Formula; Space group; System; Functional; Electron affinity [eV]
Cu₂GdO₄(1 1 1) surface; C2/c, monoclinic; outermost layer O, subsurface O and GdO, from the bulk band edges; DFT-HSE06; 4.3